* amorphous-phase SiO2, θ(F) = 4.1 nm⁻², ligand transfer F* + Si(CH3)3(NMe2) → NMe2* + SiF(CH3)3, which hands NMe2 to a top Si atom (originally bonded to 3 O and 1 F), A = 1.45 nm² per surface cell: HSE06-D3(BJ)//r²SCAN+rVV10 (remark: not checked against measurements; one patch of a glass that a learned potential made; the surface is metastable, as it has a lower form) E_ads before reaction (negative = bound) -0.62 eV, reaction energy at infinite separation of both reactants and products -0.38 eV, energy of reaction from the isolated reactants to the adsorbed products, without desorption -0.56 eV, desorption energy (E_des) of the gas-phase product 0.18 eV
* Ge(100)-(2×1), with one OH and one H on each dimer, and every OH on the same side of the row, etch step (*Ge)2(*GeH)Ge(OH) + HBr(g) → (*Ge)2GeBr(OH) + *GeH2 (HBr breaking the Ge-Ge dimer bond), at the Ge that starts bonded to O at 1.80, Ge at 2.44, Ge at 2.45 and Ge at 2.51 Å, whose 2.51 Å bond breaks, 1.28 nm² cell: rev-vdW-DF2//r²SCAN+rVV10 (remark: not checked against measurements; a proton is already shared or passed in the adsorbed state) adsorption energy E_ads before reaction (negative = exothermic) -1.01 eV